{"formula": "a-SiO2 (4.1 OH/nm²)", "case": "reaction O-H* + O-Ti(OEt)3* → (O)2Ti(OEt)2* + EtOH (later ligand exchange; following O-H* + Ti(OEt)4 → O-Ti(OEt)3* + EtOH; the grafted Ti is bonded to one O of the surface), in-plane supercell area of 1.45 nm²", "xc": "transition-state theory on rev-vdW-DF2//r2SCAN+rVV10", "remark": "r2SCAN+rVV10 missed its lab check on barriers; may be largely strain; one patch of a glass that a learned potential made; the products lie above the transition state", "lg(k/s⁻¹) for passage through the transition state at 100 °C": 4.0, "lg(k/s⁻¹) for passage through the transition state at 200 °C": 5.7, "lg(k/s⁻¹) for passage through the transition state at 300 °C": 6.8, "lg(k/s⁻¹) for passage through the transition state at 400 °C": 7.6}